## La2Cu5Al12 (space group R-3m)
r2SCAN results
interband contribution to ε2 at 3 eV: 14
interband contribution to ε2 at 5 eV: 6.9

## HgSbAs (space group P3m1)
r²SCAN+rVV10 results
average interband dielectric loss factor ε″ over the 800–2500 nm band: 28